compound & system & theory & remark & decadic logarithm of the forward rate coefficient in s⁻¹ at 200 °C & decadic logarithm of the forward rate coefficient in s⁻¹ at 300 °C & decadic logarithm of the forward rate coefficient in s⁻¹ at 400 °C & log10 of the reverse reaction rate per site in s⁻¹ at unit coverages and 300 °C \\
\hline
reaction RuO(tmm)* → Ru(tmm)* + O* on Ru(10-11) & tmm: trimethylenemethane & harmonic transition-state theory on optB88-vdW//rev-vdW-DF2 & the same calculation in rev-vdW-DF2 missed its lab check on barriers & 7.0 & 8.0 & 8.7 & 6.9 \\